Q: What does RPBE on rescaled r2SCAN geometries give for a freestanding 1.18-nm-thick (110)-oriented thin film of hafnium disilicide (space group #63) (20 atomic layers, symmetric Si termination, as-cut d12 = 0.38 Å to the subsurface Si layer, T = 300 K, I ∥ [001]) (remark: not checked against measurements)?
A: The Sharvin conductance per unit width with EF shifted by -0.2 eV is 5.46 G₀/nm, the Sharvin conductance per unit width with EF shifted by -0.1 eV is 4.42 G₀/nm, the Sharvin conductance per unit width with EF shifted by +0.1 eV is 4.98 G₀/nm and the Sharvin conductance per unit width with EF shifted by +0.2 eV is 4.62 G₀/nm.

Task: estimate the ωB97X-D3(BJ) result for Al(CH3CH(CH3)O)(CH3)I + HI → Al(CH3CH(CH3)O)I2 + CH4 (gas phase).
Answer: interatomic distance R(Al-I) of the newly created bond in the first product 2.43 Å, Al-I Mayer BO (bond formed, product 1) 1.26, charge on Al in the first product from Hirshfeld population analysis 0.47 e, r(H–C) for the bond formed in the second product 1.10 Å and Mayer's bond order for the new hydrogen-carbon bond in the second-listed product 1.00